Simulation summary

HZO (Pc), fluorine–lanthanum complex (FO–LaZr), polar orthorhombic phase, Hf and Zr in alternate (001) planes, charge +1, spin 1/2, on the O site with 2 Hf and 1 Zr at a mean 2.11 Å, about C1 symmetry, nucleus: F with 2 Hf at 2.11 to 2.19 Å and 1 La at 2.47 Å, part of the defect, 3.42 Å from the atom with the most spin by DFT-HSE06 (remark: a lower, rearranged state exists; in a test radical the isotropic part was over 25% off the all-electron value) → isotropic ¹⁹F hyperfine coupling a 0.20 MHz, axial ¹⁹F hyperfine coupling b (A∥ = a + 2b) 1.29 MHz
wurtzite GaN (P63mc), F on N's site next to Fe on Ga's site, charge +2, spin 5/2, about Cs symmetry, nucleus: F with 1 Fe at 2.10 Å and 3 Ga at 2.21 to 2.31 Å, part of the defect, 2.1 Å from the atom with the most spin by DD-PBE0 on HSE06 geometries → isotropic ¹⁹F hyperfine coupling a 62.8 MHz, axial ¹⁹F hyperfine coupling b (A∥ = a + 2b) 15.8 MHz, net spin on the atom (in its Voronoi cell) 0.069 electrons
tetragonal hafnium silicate (I41/amd), fluorine–vacancy complex (FO–VO), charge 0, spin 1/2, about Cs symmetry, nucleus: F with 2 Hf at 2.06 to 2.27 Å and 1 Si at 2.35 Å, part of the defect, 2.35 Å from the atom with the most spin by PBEsol on HSE06 geometries (remark: this charge is never the stable one; in a test radical the isotropic part was over 25% off the all-electron value) → isotropic ¹⁹F hyperfine coupling a 477 MHz, axial ¹⁹F hyperfine coupling b (A∥ = a + 2b) 49.9 MHz
monoclinic HfO2 (P21/c), F on O's site next to Si on Hf's site, charge 0, spin 1/2, on the O site with 3 Hf at a mean 2.08 Å, about C1 symmetry, nucleus: F with 2 Hf at 2.07 to 2.19 Å, part of the defect, 2.54 Å from the atom with the most spin by DD-PBE0 on HSE06 geometries → isotropic ¹⁹F hyperfine coupling a 340 MHz, axial ¹⁹F hyperfine coupling b (A∥ = a + 2b) 35.7 MHz, net spin on the atom (in its Voronoi cell) 0.047 electrons